Calculated properties

gas-phase reaction LaCp2(SMe) → LaCp2 + SMe
functional: a collision-limit estimate on CCSD(T)//PBE0-D3(BJ)
remark: not checked against measurements; a large T1 diagnostic
log10 of the upper limit to the high-pressure-limit rate constant (s⁻¹) at 200 °C: -22.0
log10 of the upper limit to the high-pressure-limit rate constant (s⁻¹) at 300 °C: -14.8
log10 of the upper limit to the high-pressure-limit rate constant (s⁻¹) at 400 °C: -9.8